Calculated properties

Formula  Symmetry  Case  Functional  Remark  Result
cubic TaN  Fm-3m, #225  unsupported 1.1-nm-thick nanosheet with (100) faces, made, 5 atomic layers, 300 K, current along [001]  RPBE on rescaled r2SCAN geometries  not checked against measurements  ballistic conductance per width G/W at -0.2 eV relative to the Fermi level 12.5 G₀/nm; ballistic conductance per width G/W at -0.1 eV relative to the Fermi level 12.7 G₀/nm; ballistic conductance per width G/W at +0.1 eV relative to the Fermi level 14.7 G₀/nm; ballistic conductance per width G/W at +0.2 eV relative to the Fermi level 14.4 G₀/nm
trigonal Ta<sub>2</sub>N  P-3m1, #164  unsupported 0.71-nm-thick nanosheet with (10-10) faces, made, 8 atomic layers, both faces Ta-terminated and cut 0.89 Å above the next Ta layer, 300 K, current along [0001]  r²SCAN  not checked against measurements; magnetic here, unlike the bulk, perhaps spuriously; functionals differ widely on its moments  ballistic conductance divided by width (G<sub>b</sub>/W) 6.18 G₀/nm; ballistic conductance per unit area 0.674 ×10¹⁵ S/m²; conductance per unit cross section relative to bulk in the ballistic limit 0.730; σ/σ<sub>bulk</sub> in the constant relaxation time approximation with τ = τ<sub>bulk</sub> 0.367; majority-spin ballistic conductance fraction G<sub>maj</sub>/(G<sub>maj</sub> + G<sub>min</sub>) 44 %